Calculated properties

At the binary-encounter-Bethe (BEB) theory on G0W0 levels//ωB97X-D3(BJ) level, gaseous InMe(NH2) (name: amido(methyl)indium) (remark: this method missed its lab check) shows a peak total electron-impact ionization cross section of 11.1 Å².
At the r²SCAN on r²SCAN+rVV10 geometries level, a Ti atom (in Cl3Ti; bonded to 3 Cl, and to 4 W of the surface) of the adsorbed product of the step TiCl4 → TiCl3* + Cl* on pristine tungsten (110) substrate (surface coverage 0.88 nm⁻²) (remark: the product may have lower forms) shows a Bader charge of Ti (ground state) of 1.54 e, a Bader charge of Ti (with the core hole, counting its charge) of 1.16 e and an adsorbate's gain of Bader electrons with the core hole (which overstates the charge transfer) of 1.27.
According to r2SCAN, Os replacing Ge (Os_Ge) in argutite (germanium dioxide) (spin state with total moment 3 μB for defect charge +1 and 2 μB for defect charge 0) (remark: the spin is unsure) has a mass-weighted displacement ΔQ between the charge states (+1/0) of 0.91 amu^½ Å and a largest displacement of an atom between the charge states (+1/0) of 0.04 Å.
According to ωB97M-V/SMD//B3LYP-D4 with no outer waters, the aqueous species Ta(C3H2O4)(C3H3O4)(OH)3⁻ (distorted octahedral, singlet, ligand bound by 3 carboxyl O, protonated at carboxyl O; ligand, in any protonation state: malonate) has a HOMO energy of -10.260 eV, a LUMO energy (may be a diffuse state) of 0.683 eV, a continuum solvation energy of -259.0 kJ/mol and a dipole moment (about the center of mass) of 7.07 D.
At the HSE06 on r²SCAN+rVV10 geometries level, Mg-Hf co-doped wurtzite Al0.75Sc0.25N with 2.08% Mg and 2.08% Hf on the cation sites (zero pressure, one Al34Sc12HfMgN48 SQS) (remark: this method missed its lab check) shows a calculated band gap (counting any defect levels) of 4.8 eV.
According to r²SCAN on HSE06 geometries, the Sc-Si pair (Sc_Al–Si_Al) in aluminum nitride (AlN) (charge 0, spin 1/2, about C1 symmetry, nucleus: Sc with 4 N at 2.05 to 2.13 Å, part of the defect and with the most spin) has a net spin on the atom (in its Voronoi cell) of 0.345 electrons.
At the r2SCAN level, La on Si's site in Pd2Si in P-62m (the lowest of the inequivalent sites) (remark: not checked against measurements) shows a solution energy (against bulk La and bulk Si) of 0.61 eV.
At the RPBE on r²SCAN geometries level, one impact of a neutral 50 eV Ar atom on pristine molybdenum (110) surface (θi = 0°, aim point 0.1 Å off the centre of the largest gap between the top atoms, impact parameters 1.56 Å and 1.72 Å to two Mo atoms at the top, T = 0 K, at the instant of maximum force on the projectile) (remark: not checked against measurements; one trajectory, not a mean) shows a potential energy (relative to the slab at rest and the projectile far away) of 29.39 eV.